Calculated properties

When an intermediate minimum on the potential energy surface for the gas-phase ligand exchange Ga(C2H5)2F + Zn(C2H5)2 → Ga(C2H5)3 + Zn(C2H5)F (singlet, with both the old and the new bonds) is calculated with ωB97X-D3(BJ), the r_Zn–F (bond formed during the reaction) is 2.00 Å and the Mayer bond order of the Zn–F bond formed in the reaction is 0.37.